{"formula": "ScMgPd4Ga2", "sg": "R-3m", "xc": "r²SCAN", "remark": "metallic, and in good metals electrons carry most of the heat", "K/μ": 3.66, "speed of sound (longitudinal) [km s⁻¹]": 4.68, "speed of sound (transverse waves) [km s⁻¹]": 2.10, "average speed of sound [km s⁻¹]": 2.36, "Debye characteristic temperature [K]": 283, "lower limit of lattice thermal conductivity [W/mK]": 0.80}
{"formula": "Cs8OCl3F3", "sg": "R-3m", "xc": "r²SCAN+rVV10", "splitting of the top two valence bands [eV]": 0.00}
{"formula": "RbLiPbS2", "sg": "C2/m", "xc": "r²SCAN+rVV10", "density of states effective mass of holes [m_0]": 4.9, "Nv at room temperature [cm^-3]": 2.7e+20, "splitting of the top two valence bands [eV]": 0.21}
{"formula": "ScNi6Si6", "sg": "P6/mmm", "xc": "r²SCAN", "λ_dip (reflectance) [nm]": 480, "R at the reflectance dip [%]": 41}
{"formula": "Li3NdEr2Se6", "sg": "C2/m", "xc": "r²SCAN", "splitting of the top two valence bands [eV]": 0.05}
{"formula": "MgNpCl6", "sg": "R-3", "xc": "r²SCAN+rVV10", "electron DOS effective mass [m_0]": 7.1, "CB effective density of states at room temperature [cm^-3]": 4.8e+20, "energy offset of the next same-spin conduction band [eV]": 0.02, "energy separation to the opposite-spin conduction band minimum [eV]": 0.60, "mh* [m_0]": 13, "density of states effective mass of holes [m_0]": 15}
{"formula": "RbCl5", "sg": "Cm", "xc": "r²SCAN+rVV10", "effective mass of electrons in the [101] direction [m_0]": 0.55, "electron mass parallel to the b-axis [m_0]": 11}
{"formula": "hexagonal SmPO4", "xc": "r²SCAN", "average Bader volume of Sm [Å³]": 15.5, "average Bader volume of P [Å³]": 2.8, "average Bader volume of O [Å³]": 15.9}
{"formula": "CaYMo2O8", "sg": "I-4", "xc": "r²SCAN+U", "electron effective mass m* [m_0]": 5.70}
{"formula": "Pd7InGe2", "sg": "I4/mmm", "xc": "r²SCAN", "reflectance at 450 nm [%]": 54, "reflectance at 550 nm [%]": 59, "reflectance at 633 nm [%]": 62, "reflectance at 650 nm [%]": 63}
{"formula": "ScHf2InC", "sg": "P4/mmm", "xc": "r²SCAN", "PDOS(EF) of scandium 3d orbitals per eV per atom of Sc": 0.54, "PDOS(EF) of hafnium 5d orbitals per eV per atom of Hf": 0.72, "PDOS(EF) of indium 5s orbitals per eV per atom of In": 0.002, "PDOS(EF) of indium 5p orbitals per eV per atom of In": 0.018, "PDOS(EF) of carbon 2p orbitals per eV per atom of C": 0.057}
{"formula": "RbTcO2F4", "sg": "P-42_1m", "xc": "r²SCAN+rVV10", "n(Rb 4p) per atom summed over filled states": 6.0, "band center ε_4p − E_VBM of occupied Rb states [eV]": -6.73, "n(Tc 4d) per atom summed over filled states": 4.0, "band center ε_4d − E_VBM of occupied Tc states [eV]": -4.47, "n(O 2p) per atom summed over filled states": 4.4, "band center ε_2p − E_VBM of occupied O states [eV]": -1.97}